DFT results

[r²SCAN] In6IrRh5 [P2/m, #10]: states at the Fermi level = 0.32 per eV per atom